La₂Rh₂Al (space group #15) by r2SCAN => imaginary dielectric function ε2 (interband only) at 0.5 eV 86, imaginary dielectric function ε2 (interband only) at 0.75 eV 51, imaginary dielectric function ε2 (interband only) at 1 eV 36, imaginary dielectric function ε2 (interband only) at 1.25 eV 29, imaginary dielectric function ε2 (interband only) at 1.5 eV 24, imaginary dielectric function ε2 (interband only) at 2 eV 18
C₂₂H₁₅NOS (space group #2) by r2SCAN+rVV10 => carbon 2p occupation number per atom 2.8, normalized first moment of the occupied C 2p projected density of states about the VBM -5.16 eV, hydrogen 1s occupation number per atom 0.7, normalized first moment of the occupied H 1s projected density of states about the VBM -6.05 eV, oxygen 2p occupation number per atom 4.1, normalized first moment of the occupied O 2p projected density of states about the VBM -5.12 eV
K2MnI2Br2 (space group C2/m) by r2SCAN+U+rVV10 shifted to the HSE06 gap => long-wavelength index of refraction 1.84, optical permittivity ε_opt 3.40, index of refraction at 589 nm 1.89, Δn (long-wavelength limit) 0.038, birefringence at 589 nm 0.047, Abbe number 25
RuAgAs (space group #129) by r2SCAN => arsenic 4p occupation number per atom 3.5, DOS-weighted average of E − EF over occupied As 4p states -4.45 eV
CaLaIrGe₂ (space group #12) by r2SCAN => mean atomic volume 23.5 Å³/atom
TlMgIn2Br5 (space group Cmc21) by r2SCAN+rVV10 => thallium 6s occupation number per atom 1.9, normalized first moment of the occupied Tl 6s projected density of states about the VBM -4.38 eV, thallium 6p occupation number per atom 0.9, indium 5s occupation number per atom 1.8, normalized first moment of the occupied In 5s projected density of states about the VBM -2.52 eV, indium 5p occupation number per atom 1.0
AgNbS3 (space group P-1) by r2SCAN+rVV10 => electron effective mass 0.40 m₀
TaRh4In3 (space group P4/mmm) by r2SCAN => single-crystal elastic constant C11 235 GPa, single-crystal elastic constant C12 124 GPa, single-crystal elastic constant C13 147 GPa, single-crystal elastic constant C33 233 GPa, single-crystal elastic constant C44 85.8 GPa, single-crystal elastic constant C66 67.0 GPa
Mg₂Zn₁₅Al₂ (space group #166) by r2SCAN => mean atoms-in-molecules (AIM) basin volume for Mg 7.2 Å^3, mean atoms-in-molecules (AIM) basin volume for Zn 16.7 Å^3, mean atoms-in-molecules (AIM) basin volume for Al 14.9 Å^3
InAsO₄ (space group #88) by r2SCAN => ∂Eg/∂p 52.5 meV/GPa, calculated change in band gap per unit volumetric strain -7.99 eV, calculated change in the smallest direct energy gap per unit volumetric strain -7.91 eV, bulk modulus (K) 152 GPa
SrAg₂HfF₈ (space group #47) by r2SCAN + SOC => r2SCAN band gap with spin-orbit coupling 2.82 eV
Cs2CoBr2F2 (space group C2/m) by r2SCAN+U+rVV10 => spontaneous magnetization 0.19 T